DFT results

formula & theory & remark & adatom adsorption energy E$_{ads}$ (gas-phase atom as zero, negative if bound) [eV] \\
\hline
single Mo adatom on Cu(100) with 0.25 ML Ag substituted into the top layer & r2SCAN+rVV10 & this method missed its lab check on metal adatoms; the adatom is metastable, as it's lower once it enters or rearranges the surface; the added element's arrangement is assumed & -2.526 \\